{"formula": "adsorbed Ni atom (Ni_ad) on free-standing monolayer 1T-PtS2", "xc": "HSE06", "remark": "the same atoms are lower as another defect; not checked against measurements", "binding energy of the free neutral atom to the sheet (positive if bound) [eV]": 1.84}
{"formula": "an adatom of Pd on free-standing monolayer 2H-WSe2", "xc": "HSE06", "remark": "not checked against measurements", "binding energy of the free neutral atom to the sheet (positive if bound) [eV]": 1.35}
{"formula": "P adatom on free-standing phosphorene", "xc": "HSE06", "remark": "not checked against measurements", "binding energy of the free neutral atom to the sheet (positive if bound) [eV]": 1.62}
{"formula": "Ti interstitial within a freestanding 1T-PtSe2 monolayer", "xc": "rev-vdW-DF2", "remark": "not checked against measurements", "binding energy of the free neutral atom to the sheet (positive if bound) [eV]": 6.13}
{"formula": "an adatom of Na on free-standing monolayer 2H-MoSe2", "xc": "rev-vdW-DF2", "remark": "depends on the cell's size; not checked against measurements", "binding energy of the free neutral atom to the sheet (positive if bound) [eV]": 1.00}
{"formula": "isolated Sn adatom on an unsupported SnO monolayer", "xc": "HSE06", "remark": "not checked against measurements", "binding energy of the free neutral atom to the sheet (positive if bound) [eV]": 1.38}
{"formula": "isolated Ti adatom on an unsupported InSe monolayer", "xc": "r2SCAN+rVV10", "remark": "not checked against measurements", "binding energy of the free neutral atom to the sheet (positive if bound) [eV]": 3.03}
{"formula": "adsorbed Al atom (Al_ad) on free-standing monolayer 1T-HfSe2", "xc": "r2SCAN+rVV10", "remark": "depends on the cell's size; not checked against measurements", "binding energy of the free neutral atom to the sheet (positive if bound) [eV]": 2.31}
{"formula": "adsorbed fluorine atom on a freestanding β-Sb monolayer", "xc": "HSE06", "remark": "not checked against measurements", "binding energy of the free neutral atom to the sheet (positive if bound) [eV]": 2.77}
{"formula": "Si_i (intralayer) in free-standing monolayer 2H-WS2", "xc": "rev-vdW-DF2", "remark": "the same atoms are lower as another defect; not checked against measurements", "binding energy of the free neutral atom to the sheet (positive if bound) [eV]": -0.52}
{"formula": "Au adatom defect in free-standing monolayer MoS2 (2H phase)", "xc": "r2SCAN+rVV10", "remark": "not checked against measurements", "binding energy of the free neutral atom to the sheet (positive if bound) [eV]": 1.04}
{"formula": "single Bi atom adsorbed on free-standing pentagonal PdSe2 monolayer", "xc": "rev-vdW-DF2", "remark": "not checked against measurements", "binding energy of the free neutral atom to the sheet (positive if bound) [eV]": 1.92}
{"formula": "an adatom of Mo on free-standing monolayer 2H-MoTe2", "xc": "r2SCAN+rVV10", "remark": "the same atoms are lower as another defect; not checked against measurements", "binding energy of the free neutral atom to the sheet (positive if bound) [eV]": 1.04}
{"formula": "single S atom adsorbed on free-standing pentagonal PdS2 monolayer", "xc": "rev-vdW-DF2", "remark": "not checked against measurements", "binding energy of the free neutral atom to the sheet (positive if bound) [eV]": 2.41}
{"formula": "adatom of H on the S face on free-standing monolayer WSSe (Janus 2H)", "xc": "r2SCAN+rVV10", "remark": "the same atoms are lower as another defect; not checked against measurements", "binding energy of the free neutral atom to the sheet (positive if bound) [eV]": 0.51}
{"formula": "Ge_ads on free-standing monolayer puckered GeS", "xc": "r2SCAN+rVV10", "remark": "not checked against measurements", "binding energy of the free neutral atom to the sheet (positive if bound) [eV]": 2.35}
{"formula": "adsorbed Ti atom (Ti_ad) on free-standing monolayer 1T-ZrSe2", "xc": "HSE06", "remark": "depends on the cell's size; not checked against measurements", "binding energy of the free neutral atom to the sheet (positive if bound) [eV]": 3.68}
{"formula": "B_ad on free-standing ML h-BN", "xc": "r2SCAN+rVV10", "remark": "not checked against measurements", "binding energy of the free neutral atom to the sheet (positive if bound) [eV]": 0.67}
{"formula": "isolated Au adatom on an unsupported GaTe monolayer", "xc": "rev-vdW-DF2", "remark": "the same atoms are lower as another defect; not checked against measurements", "binding energy of the free neutral atom to the sheet (positive if bound) [eV]": 1.47}
{"formula": "an adatom of H on free-standing monolayer MoSi2N4", "xc": "HSE06", "remark": "depends on the cell's size; not checked against measurements", "binding energy of the free neutral atom to the sheet (positive if bound) [eV]": 0.44}
{"formula": "adsorbed Au atom (Au_ad) on free-standing monolayer 1T-SnSe2", "xc": "r2SCAN+rVV10", "remark": "not checked against measurements", "binding energy of the free neutral atom to the sheet (positive if bound) [eV]": 2.59}
{"formula": "adatom of Se on the Se face on free-standing monolayer MoSSe (Janus 2H)", "xc": "r2SCAN+rVV10", "remark": "not checked against measurements", "binding energy of the free neutral atom to the sheet (positive if bound) [eV]": 1.37}
{"formula": "isolated W adatom on an unsupported WSi2N4 monolayer", "xc": "rev-vdW-DF2", "remark": "not checked against measurements", "binding energy of the free neutral atom to the sheet (positive if bound) [eV]": 0.37}
{"formula": "an adatom of H on free-standing monolayer arsenene (buckled honeycomb)", "xc": "rev-vdW-DF2", "remark": "not checked against measurements", "binding energy of the free neutral atom to the sheet (positive if bound) [eV]": 1.35}